Simulation summary

1. a-Si3N4 with 4.3 NH2/nm² and 4.3 NH/nm², reaction N-H* + Si2Cl6 → N-Si(SiCl3)Cl2* + HCl, 1.16 nm² cell: ωB97M-V//r²SCAN+rVV10 (remark: r2SCAN+rVV10 missed its lab check on barriers; its edge-sharing tetrahedra may be unusually reactive; one patch of a glass that a learned potential made; the slab has a lower form) transition-state energy referenced to the reactants at infinite separation -0.56 eV
2. Mo(110) (clean surface), reaction SiH3(NiPr2) → SiH2(NiPr2)* + H* (SiH3(NiPr2) = (diisopropylamino)silane) at a full inhibitor layer of aniline (bound by aniline → C6H6N* + ½ H2; 2.6 per nm²), 1.54 nm² cell: rev-vdW-DF2//r²SCAN+rVV10 (remark: not checked against measurements) transition-state energy referenced to the reactants at infinite separation 0.81 eV, activation barrier from the adsorbed state 1.34 eV
3. amorphous HfO2 with 6.7 OH per nm², reaction [C6H5S]* + HfCp(NMe2)3 → NMe2* + [C6H5S]Hf(C5H5)(NMe2)2 (HfCp(NMe2)3 = (cyclopentadienyl)tris(dimethylamido)hafnium) at a full inhibitor layer of benzenethiol (bound by PhSH + OH* → C6H5S* + H2O; 4.2 per nm²), 1.19 nm² cell: rev-vdW-DF2//r²SCAN+rVV10 (remark: not checked against measurements; a higher saddle may lie on the way; from a constrained structure, not a true saddle; one patch of a glass that a learned potential made) transition-state energy referenced to the reactants at infinite separation 2.88 eV, activation barrier from the adsorbed state 3.62 eV
4. a-Al2O3 (7.2 OH/nm²), reaction [C4H12NSi]* + Mo(C6H6)2 → [C4H12NSi]Mo(C6H6)* + C6H6 at a full inhibitor layer of bis(dimethylamino)dimethylsilane (bound by SiMe2(NMe2)2 + H* → SiC4H12N* + C2H7N; 1.8 per nm²), 1.11 nm² cell: rev-vdW-DF2//r²SCAN+rVV10 (remark: not checked against measurements; a structure isn't fully relaxed; from a constrained structure, not a true saddle; one patch of a glass that a learned potential made; the slab has a lower form; the true top may be higher) transition-state energy referenced to the reactants at infinite separation 1.80 eV
5. TiN(111), with a full layer of O in the places of the next N, and H on one O in three, reaction Ru(tmm)(CO)3 → Ru(tmm)(CO)2* + CO (Ru(tmm)(CO)3 = tricarbonyl(trimethylenemethane)ruthenium) at a full inhibitor layer of trimethoxy(propyl)silane (bound by Si(nPr)(OMe)3 + H* → SiC5H13O2* + CH4O; 1.8 per nm²), less one molecule per cell,, 1.62 nm² cell: optB88-vdW//r²SCAN+rVV10 (remark: not checked against measurements; a spectator ligand has slipped on or left its metal; from a constrained structure, not a true saddle; other bonds change too; the top may be a constrained point on the way into the layer) transition-state energy referenced to the reactants at infinite separation 1.09 eV, activation barrier from the adsorbed state 2.08 eV, ΔE_TS, inhibited minus uninhibited surface, each at its best site 0.18 eV
6. bare Ru(0001), reaction Ru(EtCp)2 → C14H17Ru* + H* (by C-H scission; Ru(EtCp)2 = bis(ethylcyclopentadienyl)ruthenium) at a full inhibitor layer of bis(dimethylamino)dimethylsilane (bound by SiMe2(NMe2)2 → SiC6H17N2* + ½ H2; 1.9 per nm²), less one molecule per cell,, 1.57 nm² cell: rev-vdW-DF2//r²SCAN+rVV10 (remark: not checked against measurements; an unconfirmed saddle) transition-state energy referenced to the reactants at infinite separation -0.34 eV, activation barrier from the adsorbed state 0.66 eV, ΔE_TS, inhibited minus uninhibited surface, each at its best site 1.50 eV
7. amorphous SiO2 with 4.1 OH per nm², reaction O-H* + Hf(MeCp)2Me(OMe) → O-Hf(MeCp)2Me* + MeOH (Hf(MeCp)2Me(OMe) = methoxo(methyl)bis(methylcyclopentadienyl)hafnium) at a full inhibitor layer of butylphosphonic acid (bound by BuPO3H2 + OH* → PC4H10O3* + H2O; 3.4 per nm²), less one molecule per cell,, 1.45 nm² cell: optB88-vdW//r²SCAN+rVV10 (remark: not checked against measurements; a spectator ligand has slipped on or left its metal; from a constrained structure, not a true saddle; one patch of a glass that a learned potential made; the slab has a lower form) transition-state energy referenced to the reactants at infinite separation 0.13 eV, activation barrier from the adsorbed state 1.42 eV, ΔE_TS, inhibited minus uninhibited surface, each at its best site 1.30 eV
8. clean Si(001)-2x1, reaction PH3(g) → PH2* + H* (dissociative adsorption; PH2 goes to the Si atom and H to the Sb atom) at the two atoms of one dimer (bare Si and bare Sb), 2.36 nm² cell: rev-vdW-DF2//r²SCAN+rVV10 (remark: r2SCAN+rVV10 missed its lab check on barriers) apparent barrier referenced to separated reactants 0.24 eV, barrier for the reverse reaction 0.77 eV
9. Cu(111) (clean surface), reaction HfI4 → HfI3* + I* at a full inhibitor layer of pyridine (bound by pyridine → C5H4N* + ½ H2; 4.7 per nm²), 1.48 nm² cell: r²SCAN+rVV10 (remark: not checked against measurements; the inhibitors move aside, over an unknown barrier) transition-state energy referenced to the reactants at infinite separation 0.26 eV, activation barrier from the adsorbed state 0.87 eV, ΔE_TS, inhibited minus uninhibited surface, each at its best site 2.89 eV, final-state energy with products adsorbed, relative to reactants at infinite separation 0.06 eV
10. hydrogenated amorphous silicon carbonitride (SiCN:H) with 39% H (modelled as Si36N22C28H54), reaction Si-CH3 + HBr → Si-Br + CH4 of one molecule with one Si-CH3 bond, at one 1.87 Å bond picked for a low product, with the attacked Si bonded to 2 N and 2 C, and the leaving C to 3 H and 1 Si at angles of 110°, 111° and 113° to the bond: PBE0-D3(BJ) on r²SCAN+rVV10 geometries (remark: barely checked against measurements; the glass is a bond-switching model; probably about 0.2 eV too low, to judge by coupled cluster on molecules) TS energy (relative to the isolated molecule and bare glass) 0.74 eV, E_a (from the molecule's lowest state next to the bond) 0.58 eV
11. W(110) (clean surface), reaction Ru(EtCp)2 → C14H17Ru* + H* (by C-H scission; Ru(EtCp)2 = bis(ethylcyclopentadienyl)ruthenium) at a full inhibitor layer of acetylacetone (enol) (bound by Hacac → C5H7O2* + ½ H2; 2.7 per nm²), less one molecule per cell,, 1.48 nm² cell: r²SCAN+rVV10 (remark: not checked against measurements; a spectator ligand has slipped on or left its metal) transition-state energy referenced to the reactants at infinite separation -1.03 eV, activation barrier from the adsorbed state 0.55 eV, ΔE_TS, inhibited minus uninhibited surface, each at its best site 2.99 eV, final-state energy with products adsorbed, relative to reactants at infinite separation -1.98 eV
12. monoclinic ZrO2(-111), hydroxylated (4.5 bridging OH per nm²), reaction [C4H8O]H* + MoO2Cl2 → [C4H8O]MoO2Cl* + HCl at a full inhibitor layer of butanal (bound by butanal + H* → C4H9O*; 3.0 per nm²), 1.33 nm² cell: HSE06-D3(BJ)//r²SCAN+rVV10 (remark: not checked against measurements) transition-state energy referenced to the reactants at infinite separation -1.10 eV, activation barrier from the adsorbed state 0.34 eV, final-state energy with products adsorbed, relative to reactants at infinite separation -1.78 eV, overall reaction energy, separated reactants to separated products -1.40 eV
13. amorphous TiO2 with 4.1 OH per nm², reaction O-[C4H12NSi]* + HfCl4 → O-HfCl3* + [C4H12NSi]Cl* at a full inhibitor layer of bis(dimethylamino)dimethylsilane (bound by SiMe2(NMe2)2 + H* → SiC4H12N* + C2H7N; 2.0 per nm²), 1.46 nm² cell: optB88-vdW//r²SCAN+rVV10 (remark: not checked against measurements; one patch of a glass that a learned potential made) transition-state energy referenced to the reactants at infinite separation -0.29 eV, activation barrier from the adsorbed state 0.93 eV, final-state energy with products adsorbed, relative to reactants at infinite separation -0.85 eV
14. Co(0001) (clean surface), reaction [C2H3O2]* + MoCl5 → Cl* + [C2H3O2]MoCl4* at a full inhibitor layer of acetic acid (bound by AcOH → C2H3O2* + ½ H2; 6.8 per nm²), less one molecule per cell,, 1.47 nm² cell: r²SCAN+rVV10 (remark: not checked against measurements; from a constrained structure, not a true saddle; the top may be a constrained point on the way into the layer) transition-state energy referenced to the reactants at infinite separation -1.67 eV
15. amorphous Si2N2O, reaction Si-O + HBr → Si-Br + H-O of one molecule with one Si-O bond, at one 1.63 Å bond picked for a low transition state and for a low product, with the attacked Si bonded to 3 O and 1 N, and the leaving O to 2 Si at an angle of 120° to the bond: r²SCAN+rVV10 (remark: barely checked against measurements; a learned potential made the glass; probably about 0.2 eV too low, to judge by coupled cluster on molecules; the attacked bond doesn't fully break) TS energy (relative to the isolated molecule and bare glass) 0.47 eV, E_a (from the molecule's lowest state next to the bond) 0.23 eV
16. amorphous silicon nitride with excess silicon and 13 at.% incorporated H (SiN:H, simulated as Si52N56H16), reaction Si-Si + HF → Si-F + H-Si of one molecule with one Si-Si bond, at one 2.34 Å bond picked as typical, with the attacked Si bonded to 3 N and 1 Si, and the leaving Si to 3 N and 1 Si at angles of 94°, 101° and 129° to the bond: r²SCAN on r²SCAN+rVV10 geometries (remark: barely checked against measurements; the glass is a bond-switching model; other bonds change too; probably about 0.2 eV too low, to judge by coupled cluster on molecules; the highest of 2 saddles) TS energy (relative to the isolated molecule and bare glass) 1.85 eV, E_a (from the molecule's lowest state next to the bond) 2.03 eV
17. amorphous Al2SiO5, reaction Si-O + NH3 → Si-NH2 + H-O of one molecule with one Si-O bond, at one 1.57 Å bond picked for a low transition state, with the attacked Si bonded to 4 O, and the leaving O to 1 Si and 1 Al at an angle of 147° to the bond: rev-vdW-DF2 on r²SCAN+rVV10 geometries (remark: barely checked against measurements; a learned potential made the glass; other bonds change too; probably about 0.2 eV too low, to judge by coupled cluster on molecules; the search is unsure in glasses with a metal; the attacked bond doesn't fully break) TS energy (relative to the isolated molecule and bare glass) 0.71 eV